First-principles data

crystal  symmetry  system  method  remark  result
Mg5PdAg4  -  film, in (101) orientation,, about 13 Å thick ({510} on the underlying cubic axes), with Li for the outermost Ag  GGA-PBEsol  -  mean density of states in a window of roughly ±0.2 eV centred on E_F 0.333 states/eV per atom
triclinic Ga6Al2N5As3  P1, No. 1  neutral nitrogen vacancy (VN) (site 1 of 5), 32-atom cell, from the pure elements  DFT-LDA  doubtful: it includes the strain energy of another functional's geometry  E_f 2.31 eV
Sr4TeS3  Pm-3m  -  GGA-PBEsol  -  average ε_∞ 5.253; static refractive index n(0) averaged over directions 2.292; Δn (n_e − n_o) 0.000
orthorhombic CsHO(1 1 0) surface  Pnma, No. 62  9.2 Å film  HSE  -  ionization potential (IP) 4.78 eV
tetragonal Ir3Co5  I4/mmm, No. 139  -  r²SCAN  -  length of lattice vector a 5.272 angstrom; unit-cell parameter c 7.199 angstrom
Pb2CdS3  Imm2  (100) surface, 10.6 Å film  HISS  -  ionization potential (IP) 4.95 eV
tetragonal MgY2CrB  P4/mmm, No. 123  -  GGA-PBEsol  -  transverse sound velocity v_t of the polycrystalline aggregate 3.183 km s⁻¹; θ_D from elastic constants 380.9 K
monoclinic TaW3Se5Te3  Pm, No. 6  neutral tellurium vacancy (VTe) (next to 3 W), 24-atom cell, from the pure elements  rVV10  -  E_f 2.64 eV
orthorhombic Ba4Ga3Ge  Pmm2, No. 25  -  HSE  -  mean density of states in a window of roughly ±0.4 eV centred on E_F 0.699 states/eV per atom
trigonal Ru4Ir5Co3  P3m1, No. 156  -  MS-PBEl  -  mean density of states in a window of roughly ±0.4 eV centred on E_F 0.988 states/eV per atom; spin polarization around the Fermi energy -0.97 %; largest atomic spin magnetic moment 1.713 μB
orthorhombic La4NiPdN4  Cmmm, No. 65  -  PBEsol+DMFT  -  largest persistent d-electron local moment in the paramagnet 0.000 μB; largest unscreened (instantaneous) d-shell local moment 0.783 μB; m*/m_band 1.010
Ca2Cu2PAs  P-6m2  (11-20) surface, 8.1 Å film  optB86b-vdW  doubtful: it includes the strain energy of another functional's geometry  specific surface energy 1.20 J/m2
tetragonal YRhBi2(1 0 0) surface  P4/nmm, No. 129  11.3 Å film  r2SCAN+SOC  -  specific surface energy 0.62 J/m2
monoclinic In3Ga3STe5  Cm, No. 8  two-dimensional crystal, 2 layers  HSE06+D3(BJ)  doubtful  ionization potential (IP) 5.45 eV
monoclinic Pd5Al6  C2/m, No. 12  zinc at the aluminum position (ZnAl) (12-fold site), 1 in 30  HISS  -  mean density of states in a window of roughly ±0.4 eV centred on E_F 0.251 states/eV per atom
SrHfZr2N4  R3m  Ti substituting for Zr (site 2 of 2), 1 in 8  r2SCAN+SOC  doubtful: it includes the strain energy of another functional's geometry  ΔE_sub 0.67 eV
In2GaAl2Sb5  I-4m2  (100) surface, 6.7 Å film  GGA-PBEsol  doubtful  work function φ 4.66 eV
hexagonal cesium manganese bromide (CsMnBr3)  P6_3/mmc, No. 194  -  r2SCAN+SOC  not the ground state  net magnetization 1.00 μB/atom
rhombohedral MnV2ZrO6  R3, No. 146  -  r2SCAN+rVV10  -  largest atomic spin magnetic moment 4.255 μB
WGeAs  C2/m  (010) surface, 8.1 Å film  GGA-PBEsol  -  work function φ 4.79 eV
rhombohedral KMg2Cd2As3(11-20) surface  R-3m, No. 166  8.8 Å film  DFT-LDA  -  ionization potential (IP) 4.55 eV
monoclinic ordered PtSe1.5Te0.5  P2/m, No. 10  bismuth at the tellurium position (BiTe), 1 in 4  r²SCAN  -  mean density of states in a window of roughly ±0.4 eV centred on E_F 0.236 states/eV per atom
TaWMo2Ge4Si4  Imm2  -  r2SCAN+SOC  doubtful: it includes the strain energy of another functional's geometry  enthalpy of formation -0.19 eV per atom
KBaBi  P63/mmc  (10-10) surface, 10.5 Å film  GGA-PBEsol  -  work function φ 3.35 eV
cubic terbium dodecaboride (TbB12)  Fm-3m, No. 225  -  HSE  doubtful: differences from other cells or methods may come from unequal k-meshes, smearings or other settings  spin polarization around the Fermi energy -64.67 %
tetragonal Y5SnS4(1 0 0) surface  I4/m, No. 87  13.3 Å film  HSE  doubtful: it includes the strain energy of another functional's geometry  specific surface energy 0.79 J/m2
orthorhombic perovskite scandium aluminate  -  arsenic at the aluminum position (AsAl), 1 in 8  DD-PBE0  -  computed largest energy gap near the Fermi level 4.719 eV; computed HOMO-LUMO energy gap ΔE_HL 4.719 eV
monoclinic GeSbSe  C2/m, No. 12  -  MACE-MPA-0+D3(BJ) (machine-learned potential)  -  compression modulus 33 GPa
SrPtSbAs  Amm2  -  r²SCAN  doubtful: the cell and its end members may not have kept one structure  ΔH_mix relative to SrPtAs2 (Cmcm) and SrPtSb2 (Cmcm) 22.87 meV per atom
RhSb  Pnma  (001) surface, 15.8 Å film  PET-OMAD-S (machine-learned potential)  -  specific surface energy 1.10 J/m2
ZnIn2Se4  P3m1  sheet, 1 layer  DFT-LDA  doubtful: it includes the strain energy of another functional's geometry  enthalpy of formation -0.44 eV per atom
tetragonal magnesium germanium nitride (MgGeN2)  I-42d, No. 122  (1 1 0) face, 10.0 Å film  HSE  -  CBM depth below vacuum 2.94 eV